Simulation summary

At the transition-state theory on HSE06-D3(BJ)//r²SCAN+rVV10 level, the reaction OH* + MeSO3H → O3SMe* + H2O (MeSO3H = methanesulfonic acid) on methyl-terminated amorphous SiO₂ with residual OH (2.8 Si-CH₃ and 1.4 OH per nm²), a model of SiOCH (1.45 nm² surface unit cell, gas-phase pressure of 10 Pa) (remark: not checked against measurements; one patch of a glass that a learned potential made; the slab may have a lower form) shows an E_a for desorption of the gaseous product (Arrhenius, 250 °C) of 0.28 eV and a base-10 logarithm of the product desorption rate constant in s⁻¹ at 250 °C of 11.5.